DFT results

When tetragonal intermetallic Ta4FeIr3 [I4/mmm] is calculated with SevenNet-0 (machine-learned potential), the energy of formation is -0.4 eV/atom.